Relaxed structures from a DFT study of these cases:
- RuO4 adsorbed on a full inhibitor layer of diethyl sulfide (bound by Et2S → C2H5S* + C2H5*; 2.5 per nm²) on bare Ru(0001)
- RuO4 adsorbed on a full inhibitor layer of diethyl sulfide (bound by Et2S → C2H5S* + C2H5*; 2.5 per nm²), less one molecule per cell, on bare Ru(0001)
- the reaction RuO4 → RuO3* + O* at a full inhibitor layer of diethyl sulfide (bound by Et2S → C2H5S* + C2H5*; 2.5 per nm²), less one molecule per cell, on bare Ru(0001)

They can include metastable forms and reference structures, such as a clean host or a free molecule. Learned potentials proposed many of the starting structures, and made any amorphous part.

A slab (C12H30O4Ru101S3), relaxed in r2SCAN+rVV10 with the first 50 atoms held:
150
Lattice="13.485 0 0 -6.7425 11.6784 0 0 0 25" pbc="T T F"
Ru 0 1.557 6
Ru 2.697 1.557 6
Ru 5.394 1.557 6
Ru 8.091 1.557 6
Ru 10.788 1.557 6
Ru -1.349 3.893 6
Ru 1.348 3.893 6
Ru 4.045 3.893 6
Ru 6.742 3.893 6
Ru 9.439 3.893 6
Ru -2.697 6.229 6
Ru 0 6.229 6
Ru 2.697 6.229 6
Ru 5.394 6.229 6
Ru 8.091 6.229 6
Ru -4.046 8.564 6
Ru -1.349 8.564 6
Ru 1.348 8.564 6
Ru 4.045 8.564 6
Ru 6.742 8.564 6
Ru -5.394 10.9 6
Ru -2.697 10.9 6
Ru 0 10.9 6
Ru 2.697 10.9 6
Ru 5.394 10.9 6
Ru 1.348 0.779 8.126
Ru 4.045 0.779 8.126
Ru 6.742 0.779 8.126
Ru 9.439 0.779 8.126
Ru 12.136 0.779 8.126
Ru 0 3.114 8.126
Ru 2.697 3.114 8.126
Ru 5.394 3.114 8.126
Ru 8.091 3.114 8.126
Ru 10.788 3.114 8.126
Ru -1.349 5.45 8.126
Ru 1.348 5.45 8.126
Ru 4.045 5.45 8.126
Ru 6.742 5.45 8.126
Ru 9.439 5.45 8.126
Ru -2.697 7.786 8.126
Ru 0 7.786 8.126
Ru 2.697 7.786 8.126
Ru 5.394 7.786 8.126
Ru 8.091 7.786 8.126
Ru -4.046 10.121 8.126
Ru -1.349 10.121 8.126
Ru 1.348 10.121 8.126
Ru 4.045 10.121 8.126
Ru 6.742 10.121 8.126
Ru 5.398 1.581 10.239
Ru 8.1 1.573 10.248
Ru -1.351 3.894 10.231
Ru 4.058 3.88 10.242
Ru 6.746 3.888 10.243
Ru 5.406 6.223 10.242
Ru 8.079 6.232 10.247
Ru -4.042 8.563 10.238
Ru -1.344 8.558 10.234
Ru 4.045 8.567 10.228
Ru -0.006 10.899 10.239
Ru 2.695 10.925 10.248
Ru 5.384 10.9 10.233
Ru 0.007 1.568 10.254
Ru 2.694 1.565 10.262
Ru 10.779 1.568 10.251
Ru 1.332 3.896 10.297
Ru 9.437 3.883 10.262
Ru -2.684 6.222 10.263
Ru -0.004 6.221 10.261
Ru 2.684 6.231 10.256
Ru 1.324 8.554 10.273
Ru 6.744 8.554 10.251
Ru -5.382 10.902 10.26
Ru -2.696 10.885 10.256
Ru 4.057 0.748 12.282
Ru 12.114 0.734 12.311
Ru 1.388 0.756 12.321
Ru 6.735 0.791 12.286
Ru 2.741 3.137 12.319
Ru 8.088 3.141 12.307
Ru 10.697 3.099 12.344
Ru 4.061 5.435 12.277
Ru 6.765 5.449 12.29
Ru 9.393 5.439 12.283
Ru -2.692 7.772 12.321
Ru 2.698 7.793 12.293
Ru 5.423 7.771 12.323
Ru 8.064 7.752 12.335
Ru -4.057 10.133 12.339
Ru 4.048 10.147 12.297
Ru 6.742 10.118 12.259
Ru -1.314 10.222 12.318
Ru 1.351 10.15 12.274
Ru 9.432 0.808 12.368
Ru 0.02 3.072 12.413
Ru 5.344 3.154 12.356
Ru 1.391 5.449 12.384
Ru -1.378 5.53 12.38
Ru -0.01 7.88 12.411
O -1.451 3.932 13.527
S 0.003 1.394 14.042
S -4.069 8.497 14.023
S 4.073 8.603 13.998
C -1.302 11.55 14.051
H 4.501 0.506 14.202
H 6.273 0.649 14.189
C 4.24 3.383 14.21
H 3.141 3.064 14.251
H 3.901 5.594 14.336
O 0.438 8.14 14.312
O 1.228 5.355 14.363
C 9.31 0.59 14.506
Ru -0.224 6.446 14.561
H 1.824 11.49 14.737
H 10.282 0.187 14.81
H 4.695 2.601 14.83
H 8.066 2.338 14.943
C 4.33 4.735 14.908
H 9.791 2.612 15.15
H 5.365 4.99 15.142
C 9 1.866 15.277
H -0.331 10.057 15.304
C -1.225 10.681 15.311
H 9.426 5.864 15.365
H -2.087 10.014 15.358
H 7.79 6.529 15.532
H 5.715 10.481 15.537
H 6.513 8.908 15.574
H -1 2.682 15.746
H 1.361 3.456 15.733
O -1.476 6.155 15.669
C -0.182 1.959 15.79
H 3.727 4.758 15.825
C -4.104 7.97 15.798
C 4.375 8.814 15.803
C 8.81 6.576 15.92
C 5.707 9.498 16.017
H -3.066 8.009 16.129
H 4.337 7.81 16.23
H 3.529 9.397 16.173
H -1.22 11.3 16.216
H 1.926 1.853 16.26
C 1.101 2.567 16.31
H -4.696 8.727 16.316
H -0.499 1.078 16.352
H 8.896 1.671 16.354
H 8.812 6.273 16.97
H 5.904 9.624 17.085
H 0.966 2.864 17.353

A slab (C12H30Ru100S3), relaxed in r2SCAN+rVV10 with the first 50 atoms held:
145
Lattice="13.485 0 0 -6.7425 11.6784 0 0 0 25" pbc="T T F"
Ru 0 1.557 6
Ru 2.697 1.557 6
Ru 5.394 1.557 6
Ru 8.091 1.557 6
Ru 10.788 1.557 6
Ru -1.349 3.893 6
Ru 1.348 3.893 6
Ru 4.045 3.893 6
Ru 6.742 3.893 6
Ru 9.439 3.893 6
Ru -2.697 6.229 6
Ru 0 6.229 6
Ru 2.697 6.229 6
Ru 5.394 6.229 6
Ru 8.091 6.229 6
Ru -4.046 8.564 6
Ru -1.349 8.564 6
Ru 1.348 8.564 6
Ru 4.045 8.564 6
Ru 6.742 8.564 6
Ru -5.394 10.9 6
Ru -2.697 10.9 6
Ru 0 10.9 6
Ru 2.697 10.9 6
Ru 5.394 10.9 6
Ru 1.348 0.779 8.126
Ru 4.045 0.779 8.126
Ru 6.742 0.779 8.126
Ru 9.439 0.779 8.126
Ru 12.136 0.779 8.126
Ru 0 3.114 8.126
Ru 2.697 3.114 8.126
Ru 5.394 3.114 8.126
Ru 8.091 3.114 8.126
Ru 10.788 3.114 8.126
Ru -1.349 5.45 8.126
Ru 1.348 5.45 8.126
Ru 4.045 5.45 8.126
Ru 6.742 5.45 8.126
Ru 9.439 5.45 8.126
Ru -2.697 7.786 8.126
Ru 0 7.786 8.126
Ru 2.697 7.786 8.126
Ru 5.394 7.786 8.126
Ru 8.091 7.786 8.126
Ru -4.046 10.121 8.126
Ru -1.349 10.121 8.126
Ru 1.348 10.121 8.126
Ru 4.045 10.121 8.126
Ru 6.742 10.121 8.126
Ru 0 1.561 10.233
Ru 2.694 1.554 10.232
Ru 6.743 3.902 10.24
Ru 8.086 6.228 10.249
Ru -4.05 8.563 10.233
Ru 1.35 8.563 10.243
Ru 4.046 8.563 10.232
Ru 0.017 10.893 10.23
Ru 2.701 10.892 10.238
Ru 5.404 1.573 10.253
Ru 8.096 1.557 10.257
Ru 10.779 1.551 10.252
Ru -1.347 3.899 10.274
Ru 1.343 3.899 10.269
Ru 4.062 3.892 10.261
Ru 9.434 3.901 10.253
Ru -2.694 6.227 10.255
Ru -0.003 6.224 10.251
Ru 2.692 6.229 10.253
Ru 5.402 6.226 10.252
Ru -1.347 8.558 10.254
Ru 6.74 8.552 10.257
Ru -5.378 10.899 10.262
Ru -2.708 10.891 10.268
Ru 5.376 10.906 10.266
Ru 6.747 0.747 12.294
Ru 1.362 0.766 12.313
Ru 4.04 0.801 12.294
Ru 12.121 0.765 12.331
Ru 8.085 3.107 12.322
Ru 0.008 3.172 12.346
Ru 2.732 3.157 12.304
Ru 10.771 3.16 12.296
Ru 4.046 5.446 12.291
Ru 9.435 5.434 12.287
Ru -1.336 5.474 12.314
Ru 1.337 5.475 12.306
Ru 6.732 5.453 12.303
Ru 0.005 7.745 12.296
Ru 8.053 7.742 12.35
Ru -2.655 7.752 12.337
Ru 2.65 7.767 12.343
Ru -1.313 10.121 12.297
Ru 6.74 10.124 12.27
Ru 1.28 10.154 12.332
Ru 4.026 10.172 12.339
Ru 9.435 0.862 12.356
Ru 5.331 3.1 12.352
Ru 5.424 7.758 12.351
Ru -4.046 10.149 12.35
S 0.032 1.537 13.999
S -4.04 8.502 14
S 4.033 8.548 13.995
C 4.178 2.411 14.077
C 0.111 10.776 14.062
H 6.697 0.215 14.233
H 3.974 1.292 14.216
C 9.033 1.982 14.196
H 8.215 2.795 14.221
H 3.141 2.854 14.249
H -0.959 10.382 14.206
H 10.863 3.252 14.435
H 8.535 1.195 14.772
C 10.21 2.538 14.988
H 10.858 1.724 15.311
H 5.978 2.35 15.3
C 4.993 2.821 15.313
H 5.149 3.9 15.329
H 0.89 9.172 15.282
C 0.864 10.264 15.298
H 1.897 10.619 15.294
H 3.392 6.111 15.483
H 8.717 6.055 15.476
H -3.004 6.155 15.457
H -5.479 10.982 15.464
H 5.147 6.299 15.55
H 6.254 10.84 15.621
C 0.258 1.178 15.798
C -3.99 8.043 15.79
C 4.058 8.137 15.796
H 9.876 3.111 15.864
C 9.58 6.54 15.941
C 4.205 6.644 15.983
C -6.35 11.362 16.004
H 1.155 1.729 16.091
H 4.485 2.528 16.24
H 3.121 8.524 16.201
H 8.586 8.462 16.227
H -3.118 8.557 16.199
H 4.894 8.699 16.217
H 0.384 10.59 16.229
H -0.606 1.603 16.312
H 9.607 6.27 17.001
H 4.188 6.389 17.046
H -6.241 11.135 17.068

A slab (C12H30O4Ru101S3), relaxed in r2SCAN+rVV10 with the first 50 atoms held:
150
Lattice="13.485 0 0 -6.7425 11.6784 0 0 0 25" pbc="T T F"
Ru 0 1.557 6
Ru 2.697 1.557 6
Ru 5.394 1.557 6
Ru 8.091 1.557 6
Ru 10.788 1.557 6
Ru -1.349 3.893 6
Ru 1.348 3.893 6
Ru 4.045 3.893 6
Ru 6.742 3.893 6
Ru 9.439 3.893 6
Ru -2.697 6.229 6
Ru 0 6.229 6
Ru 2.697 6.229 6
Ru 5.394 6.229 6
Ru 8.091 6.229 6
Ru -4.046 8.564 6
Ru -1.349 8.564 6
Ru 1.348 8.564 6
Ru 4.045 8.564 6
Ru 6.742 8.564 6
Ru -5.394 10.9 6
Ru -2.697 10.9 6
Ru 0 10.9 6
Ru 2.697 10.9 6
Ru 5.394 10.9 6
Ru 1.348 0.779 8.126
Ru 4.045 0.779 8.126
Ru 6.742 0.779 8.126
Ru 9.439 0.779 8.126
Ru 12.136 0.779 8.126
Ru 0 3.114 8.126
Ru 2.697 3.114 8.126
Ru 5.394 3.114 8.126
Ru 8.091 3.114 8.126
Ru 10.788 3.114 8.126
Ru -1.349 5.45 8.126
Ru 1.348 5.45 8.126
Ru 4.045 5.45 8.126
Ru 6.742 5.45 8.126
Ru 9.439 5.45 8.126
Ru -2.697 7.786 8.126
Ru 0 7.786 8.126
Ru 2.697 7.786 8.126
Ru 5.394 7.786 8.126
Ru 8.091 7.786 8.126
Ru -4.046 10.121 8.126
Ru -1.349 10.121 8.126
Ru 1.348 10.121 8.126
Ru 4.045 10.121 8.126
Ru 6.742 10.121 8.126
Ru 0 1.556 10.23
Ru 5.399 1.574 10.24
Ru 8.096 1.564 10.241
Ru 4.049 3.892 10.235
Ru 6.736 3.89 10.246
Ru 9.437 3.896 10.245
Ru 0.016 6.238 10.249
Ru 5.393 6.222 10.244
Ru -2.714 6.26 10.245
Ru -4.052 8.566 10.227
Ru -1.362 8.551 10.233
Ru 4.046 8.563 10.226
Ru -0.014 10.89 10.237
Ru 2.695 10.908 10.244
Ru 5.384 10.91 10.244
Ru 10.777 1.55 10.254
Ru 2.698 1.561 10.25
Ru -1.33 3.868 10.271
Ru 1.329 3.892 10.257
Ru 2.699 6.241 10.259
Ru 8.088 6.224 10.253
Ru 1.355 8.543 10.259
Ru 6.747 8.55 10.257
Ru -5.382 10.902 10.253
Ru -2.698 10.887 10.255
Ru 1.414 0.755 12.334
Ru 4.028 0.794 12.267
Ru 6.739 0.755 12.286
Ru 12.105 0.763 12.309
Ru 2.74 3.132 12.273
Ru 8.078 3.149 12.273
Ru 10.741 3.127 12.303
Ru -1.476 5.393 12.299
Ru 4.067 5.39 12.291
Ru 6.746 5.444 12.289
Ru 9.416 5.415 12.284
Ru 8.05 7.734 12.331
Ru 5.426 7.756 12.323
Ru 6.747 10.123 12.261
Ru -4.039 10.188 12.342
Ru -1.282 10.196 12.325
Ru 1.33 10.152 12.286
Ru 4.047 10.159 12.294
Ru 9.435 0.818 12.357
Ru 5.391 3.123 12.352
Ru -0.034 7.831 12.444
Ru 2.678 7.764 12.419
Ru 0.027 3.207 12.499
Ru 1.403 5.406 12.464
Ru -2.611 7.771 12.502
O 1.316 7.001 13.722
S 0.011 1.423 13.993
S -4.194 8.603 13.99
S 4.138 8.661 14
O 0.565 4.446 14.066
O -1.27 7.607 14.072
H 6.471 0.509 14.215
C -0.612 11.095 14.189
H 10.827 2.999 14.371
H 1.428 10.236 14.386
C 9.609 1.125 14.482
C 5.341 3.072 14.498
Ru -0.753 5.798 14.55
H 4.043 4.819 14.732
H 10.37 0.412 14.813
H 4.62 2.299 14.793
H 9.123 3.231 14.84
H -1.537 11.168 14.771
H 8.657 0.835 14.933
C 9.963 2.532 14.92
H 6.325 2.741 14.851
C 0.451 10.288 14.928
H 5.764 5.153 14.976
C 4.983 4.401 15.138
H 0.129 9.262 15.103
H 2.06 2.997 15.444
H 2.326 1.282 15.809
C 0.25 1.879 15.768
O -1.756 5.197 15.776
H -3.554 7.207 15.797
C -3.938 8.23 15.779
C 3.779 8.73 15.808
H -0.384 2.754 15.928
H 2.636 6.904 15.852
H 2.937 9.419 15.894
H 0.724 10.75 15.887
C 1.713 2.154 16.044
H 10.326 2.585 15.957
H -2.009 9.156 15.958
H 4.828 4.31 16.224
H 8.545 8.252 16.212
H -0.14 1.032 16.336
H 4.341 6.705 16.288
H 4.661 9.194 16.254
H -3.365 10.244 16.318
C 3.477 7.361 16.375
C -2.993 9.222 16.42
H 1.847 2.404 17.1
H 3.222 7.453 17.434
H -2.892 8.996 17.484
